When substitutional vanadium on the Si site in β-Si₃N₄ (charge -1, spin 1, about Cs symmetry, nucleus: Si with 4 N at 1.68 to 1.74 Å, 3.07 Å from the atom with the most spin) is calculated with DD-PBE0 on HSE06 geometries (remark: the isotropic part lacks core polarization), the ²⁹Si a_iso is -7.48 MHz and the A_dip(²⁹Si) (A∥ = A_iso + 2A_dip) is -0.78 MHz.

We ran r2SCAN on HSE06 geometries on Si on Hf's site next to Si on Hf's site in HfO2 in Pca21 (charge -1, spin 1/2, about C1 symmetry, nucleus: Si with 6 O at 1.79 to 1.87 Å, part of the defect, 3.12 Å from the atom with the most spin) (remark: this charge is never the stable one; the electron may be partly the host's own; the isotropic part lacks core polarization) and found that its ²⁹Si a_iso is -41.0 MHz and its A_dip(²⁹Si) (A∥ = A_iso + 2A_dip) is -1.92 MHz.

When the complex formed by a substitutional Te dopant and a substitutional Bi dopant in Si-I (charge 0, spin 1/2, about C3v symmetry, nucleus: Si with 4 Si at 2.35 to 2.36 Å, 5.72 Å from the atom with the most spin, mean of 6 alike) is calculated with HSE (remark: probably depends on the cell's size; the isotropic part lacks core polarization), the ²⁹Si a_iso is -21.5 MHz and the A_dip(²⁹Si) (A∥ = A_iso + 2A_dip) is -0.32 MHz.

When Al on Si's site next to F on C's site in 4H-SiC in P63mc (4H polytype, charge +1, spin 1/2, on the hexagonal site of Si and the quasi-cubic site of C, about Cs symmetry, nucleus: Si with 4 C at 1.87 to 1.91 Å, 2.89 Å from the atom with the most spin, mean of 2 alike) is calculated with PBEsol on HSE06 geometries (remark: this charge is never the stable one; the isotropic part lacks core polarization), the ²⁹Si a_iso is -27.4 MHz and the A_dip(²⁹Si) (A∥ = A_iso + 2A_dip) is -1.02 MHz.